[HSE06 on r2SCAN geometries] a-InGaZnO4 at a low density of 4.75 g/cm³, O atom (bonded to 2 Ga and 1 Zn; 3.89 Å from the defect) at an O vacancy (charge 0; the missing O was bonded to 1 In, 1 Ga and 1 Zn; nearest metals In at 1.5 Å, Zn at 1.7 Å, Ga at 2.7 Å, Zn at 2.9 Å and Zn at 3.5 Å) (remark: such values missed their lab check; a learned potential made the glass; includes a lasting rearrangement of the glass): quadrupole coupling C_Q of ¹⁷O = -4.44 MHz
[HSE06 on r2SCAN geometries] a-In–Ga–Zn–O with cation ratio In:Ga:Zn = 4:1:1, O atom (bonded to 2 In and 2 Ga at 1.91 to 2.40 Å), melt-quench model no. 3, without defects (remark: such values missed their lab check; a learned potential made the glass): quadrupole coupling C_Q of ¹⁷O = 2.69 MHz
[DFT (r2SCAN)] amorphous In2O3, O atom (bonded to 4 In; 2.64 Å from the defect) at interstitial H (charge -1; as a hydroxyl; nearest metals In at 2.5 Å, In at 2.5 Å, In at 2.6 Å, In at 2.8 Å and In at 2.8 Å) (remark: such values missed their lab check; a learned potential made the glass; it may ionize in a larger cell; metals trap two of the electrons, and in HSE06 such forms are almost never as stable as charge +1; includes a lasting rearrangement of the glass): quadrupole coupling C_Q of ¹⁷O = -3.77 MHz, field-gradient asymmetry η = 0.41
[DFT (r2SCAN)] amorphous In-Ga-Zn oxide (In:Ga:Zn = 2:2:1), O atom (bonded to 2 Ga and 1 Zn at 1.83 to 1.94 Å), defect-free, quenched sample 2 (remark: such values missed their lab check; a learned potential made the glass): quadrupole coupling C_Q of ¹⁷O = 5.06 MHz, field-gradient asymmetry η = 0.63